1. transition state of the gas-phase ligand exchange Co(Me-amd)2 + BH3 → CoH(Me-amd) + BH2N(C(CH3)(NCH3))(CH3), quartet path, step 2 of 2; Me-amd: N,N'-dimethylacetamidinate: ωB97X-D3(BJ) B-N internuclear distance for the bond formed in going from reactants to products 1.40 Å, Mayer bond order of the B–N bond formed in the reaction 1.37